## barium iron tantalate (Ba2FeTaO6) (No. 123)
PET-OMat-S (machine-learned potential) results
remark: not the ground state; without LO-TO splitting
highest zone-center phonon frequency: 689 cm⁻¹

## ordered SnS1.75Se0.25 (No. 156), +2.4% biaxial strain in the (0001) plane
r²SCAN+D3(BJ) results
calculated band gap: 1.1 eV

## BiInGa2O6 (No. 146)
PBE0 results
calculated smallest direct gap: 4.706 eV

## In2Ga5As2Sb5 (No. 8), -0.5% biaxial strain in the (100) plane
PBEsol results
energy relative to the unstrained cell: 0.516 meV/atom
mean in-plane stress, positive in tension: -0.521 GPa

## Cs2PbBrI5 (No. 107)
PBEsol results
volume: 42 Å³ per atom

## In2Ga2S3Se (No. 156), +1.5% biaxial strain in the (0001) plane, other dimensions held
PBE+D3(BJ) results
mean distance to the nearest neighbour: 2.491 Å
shortest distance from Ga to its first shell of neighbours: 2.412 Å
longest distance from Ga to its first shell of neighbours: 2.461 Å

## hcp tin (No. 194)
PBE+rVV10L results
remark: without LO-TO splitting
highest zone-center phonon frequency: 104 cm⁻¹
expt.: Sn (β-Sn, I41/amd): highest zone-centre phonon 126.6 cm⁻¹ (Γ5 mode, zero-pressure value of fit to pressure data, Raman spectroscopy)

## PtCdPb (No. 111)
PBE results
remark: doubtful
energy relative to the F-43m order: 26.68 meV/atom

## WReSSe3 (No. 156)
LDA results
density of states within about 0.2 eV of the Fermi level: 0.609 states/eV per atom
largest spin moment on one atom: 0.000 μB

## TiAlO3 (R32)
SevenNet-0 (machine-learned potential) results
elastic constant C44: 97.56 GPa

## NbMo3S8 (No. 187), +1.5% biaxial strain in the (0001) plane
PBE+D3(BJ) results
volume: 18 Å³ per atom

## ZrSnS2Se2, two-dimensional (2D) nanosheet, -2% uniaxial strain along a shortest lattice vector
optB88-vdW results
remark: doubtful: this method may have relaxed the cell to another structure than the given one
energy relative to the unstrained cell: 3.872 meV/atom

## InGa4AlP6 (P3m1)
PET-MAD-S 1.6 (machine-learned potential) results
lowest optical phonon at the zone centre (negative if imaginary): 42.90 cm⁻¹

## Ta3VO10 (No. 38)
r²SCAN results
calculated band gap: 2.1 eV

## KLaTi2O6 (Amm2), +1.12% shear strain between [100] and [001]
MACE-MPA-0 (machine-learned potential) results
energy relative to the unstrained cell: 0.442 meV/atom
shear stress: 1.015 GPa

## BaRhAgAs2 (No. 119), +3% biaxial strain in the (001) plane, other dimensions held
PBE results
calculated band gap: 0.0 eV

## H2GeMoO6 (No. 148)
r²SCAN results
hole mass (harmonic mean over directions): 1.027 m_e

## GaAlSb2 (R3m), -1.5% uniaxial strain along [11-20]
PBE results
remark: doubtful
hole mass (harmonic mean over directions): 0.089 m_e

## Ni2Sn (No. 194), at 10 GPa
r²SCAN results
density of states within about 0.2 eV of the Fermi level: 0.556 states/eV per atom

## InGa7P5As3 (No. 8)
GFN1-xTB (tight binding) results
volume: 23 Å³ per atom

## HfMnGe (P-62m), +1.5% uniaxial strain along [0001]
PBEsol results
remark: doubtful
net magnetic moment: 0.7 μB per atom

## Ti2ZrMoSi4 (Pm), -3% uniaxial strain along [001], other dimensions held
WC results
density of states within about 0.2 eV of the Fermi level: 0.566 states/eV per atom

## Pb3In2O5F2 (I4/mmm)
PBEsol results
mean electron effective mass: 0.48 electron masses

## Au6SnGe (Pmm2), -0.8% biaxial strain in the (001) plane
PET-MAD-S 1.6 (machine-learned potential) results
remark: doubtful: it relaxed to a cell whose proportions differ from the given one's by over 8%
volume: 18 Å³ per atom